optB88-vdW//rev-vdW-DF2 gives the reaction WCl5(g) + 5/6 B2H6(g) → W(s) + 5/3 BCl3(g) + 5/2 H2(g) (remark: this method missed its lab check, putting depositions too far uphill) a ΔE_rxn (electronic) of -1.36 eV, a reaction free energy at 200 °C with each gas at 1 bar of -2.89 eV, a reaction free energy at 300 °C with each gas at 1 bar of -3.14 eV and a reaction free energy at 400 °C with each gas at 1 bar of -3.40 eV.